Calculated properties

Calculations on a sheet of BiSbSeTe2 with DFT (PBEsol) yield a computed bandgap energy of 0.7 eV.

With DFT (PBE), we obtain for Ru2Rh (space group Cmcm) ((100) in-plane biaxial strain of -1%) a computed bandgap energy of 0.0 eV.

With PBE+D3, we obtain for Na3As-type Li3P ((0001) in-plane biaxial strain of +3%) a lowest ω_opt(Γ) (< 0 if imaginary) of 121.1 cm-1.

With DFT (PBEsol), we obtain for ordered Mg0.4Zn0.6O (space group Imm2) ((001) in-plane biaxial strain of +0.5%) a reciprocal of the direction-averaged inverse hole effective mass of 1.244 m₀, a strain energy per atom of 0.147 meV/atom and a mean in-plane normal stress in the tension-positive convention of 0.470 GPa.